Simulation summary

Crystal, Case, Theory, Remark, Result
gaseous Hf(iPr)(NMe2)3, name: tris(dimethylamido)(isopropyl)hafnium, ωB97M-V//ωB97X-D3(BJ), not checked against measurements, vertical IE 7.73 eV; IP_ad 6.95 eV
gaseous Ti(NMe2)3(SMe), name: tris(dimethylamido)(methanethiolato)titanium, r²SCAN-D4//ωB97X-D3(BJ), not checked against measurements, vertical IE 7.14 eV; IP_ad 6.80 eV; adiabatic EA 0.49 eV; VDE (anion) 0.92 eV
gaseous SiF(NMe2)2, name: bis(dimethylamido)fluorosilicon, CCSD(T)//ωB97X-D3(BJ), not checked against measurements, vertical IE 7.22 eV; IP_ad 5.80 eV; vertical electron affinity 0.50 eV; adiabatic EA 1.34 eV; VDE (anion) 2.01 eV
gaseous InCl2(NEtMe), name: dichloro(ethylmethylamido)indium, CCSD(T)//ωB97X-D3(BJ), not checked against measurements, vertical IE 8.59 eV; vertical electron affinity 0.36 eV; adiabatic EA 1.78 eV; VDE (anion) 2.58 eV